H-covered diamond(100) at 4.0 H atoms/nm², starting from the clean (2×1) symmetric-dimer surface, removal of one surface atom as CH(g), 1.01 nm² cell; r2SCAN+rVV10 (remark: not checked against measurements; an upper bound; its electronic state is in doubt; r2SCAN+rVV10's magnetism here may be an artefact); energy cost of removal at the easiest site found, with any ligands abstracted from the surface: 10.19 eV
Si2Cl6* dissociation to SiCl2SiCl3* + Cl* on the CoSi(100) surface exposing both Co and Si; rev-vdW-DF2; Si–Cl distance in the transition state, breaking bond: 2.87 Å; imaginary frequency of the transition state (magnitude, rigid slab): 93 cm⁻¹; Q_ads^TS (Bader, net): -0.66 e; ZPVE correction to the forward barrier height: -0.01 eV
antipolar orthorhombic Hf0.5Zr0.5O2 (space group Pbca) with substitutional tungsten at 12.5% of cation sites and charge-compensating vacancies at 6.25% of cation sites, stress-free, one quasi-random Zr14Hf12W4O64 cell; r2SCAN+rVV10; Q_Bader(W), mean: 3.11 e; Q_Bader(Hf), mean: 2.72 e; Q_Bader(Zr), mean: 2.68 e; Q_Bader(O), mean: -1.29 e
MgCp2 adsorbed on bare NiAl(110), coverage 1.08 per nm², intact; r2SCAN+rVV10 (remark: partly dissociated, with a bond stretched by over 18%); energy cost of deforming the surface to its adsorbed geometry: 0.25 eV; adsorbate contribution to the deformation energy: 2.99 eV; interaction energy between the deformed adsorbate and the deformed surface: -4.08 eV; nonlocal correlation contribution to the adsorption energy (dispersion): -0.72 eV
InGaZnO4 [P2/m], Ga-site vanadium, with its cations ordered, net spin 0 μB at charge +2 and 1 μB at charge +1; r2SCAN + one-dimensional multiphonon theory with HSE06 coupling (remark: from an extrapolated curve; other routes probably dominate; such values missed their lab check badly, and real capture can be far faster); electron capture cross-section σ_n at 300 K via direct multiphonon emission, defect charge q = +2 before capture: 1.1e-18 cm²
clean TiN (100) facet, RuO4 adsorbed on a full inhibitor layer of pyridine (bound by pyridine → C5H4N* + ½ H2; 4.5 per nm²), less one molecule per cell,, 1.78 nm² cell; rev-vdW-DF2//r2SCAN+rVV10 (remark: not checked against measurements; its electronic state is in doubt); molecular adsorption energy (negative if bound): -4.60 eV
overall reaction Co(CO)4(g) + (2/3) Si3H8(g) = CoSi2(s) + 4 CO(g) + (8/3) H2(g); r2SCAN+rVV10//rev-vdW-DF2 (remark: this method missed its lab check, putting depositions too far uphill); electronic energy change of the reaction, ΔE: 0.71 eV; ΔG at 200 °C with each gas at 1 bar: -2.32 eV; ΔG at 300 °C with each gas at 1 bar: -2.89 eV; ΔG at 400 °C with each gas at 1 bar: -3.45 eV
reaction of 1 mol of MoCl5 gas with 5/2 mol of Al(CH3)3 gas yielding 1 mol of solid Mo, 5/2 mol of Al(CH3)2Cl gas and 5/2 mol of CH3Cl gas; ωB97M(2) with measured sublimation enthalpies (remark: the same calculation in ωB97M-V missed its lab check); ΔH_rxn(298 K): -2.91 eV
cyclo[CH(O)CH2CH2CHCHCH] adsorbed on Ru(10-11); rev-vdW-DF2; Bader charge on the adsorbate (net): -0.76 e; ΔΦ_ads at an area of 0.93 nm² per adsorbate: -1.02 eV; harmonic ν_max of the adsorbate: 3018 cm⁻¹
InMe3 adsorbed on hydroxylated monoclinic ZrO2(-111), with 4.5 bridging OH per nm², coverage 0.75 per nm², intact; rev-vdW-DF2//r2SCAN+rVV10 (remark: not checked against measurements; a bond of the surface opens); binding energy to the surface (negative if bound): -1.02 eV
diamond cubic Si [Fd-3m], In on Si's site next to interstitial Si, charge 0, spin 1/2, about Cs symmetry, nucleus: Si with 4 Si at 2.36 to 2.37 Å, 4.35 Å from the atom with the most spin, mean of 2 alike; HSE06 (remark: probably depends on the cell's size; the isotropic part lacks core polarization); ²⁹Si isotropic hyperfine coupling constant: -59.2 MHz; anisotropic part b of the silicon-29 hyperfine interaction (where A∥ = a + 2b): -1.02 MHz
SiHBr3(ads) → SiBr3(ads) + H(ads) on the W(110) surface; optB88-vdW//rev-vdW-DF2 (remark: the same calculation in rev-vdW-DF2 missed its lab check; it probably has a faster way to split; the saddle is mainly another motion than the bond's breaking); E_a from the adsorbed reactant: 0.16 eV; apparent activation energy relative to the gas-phase reactant: -0.77 eV